First-principles data

GaHf2C (R-3m) (+1.5% [11-20] uniaxial strain) was studied in DFT-HSE06, where its computed energy band gap equals 0.00 eV. WMo2Ti3Ge2Si (Amm2) was studied in HISS, where its computed energy band gap equals 0.00 eV.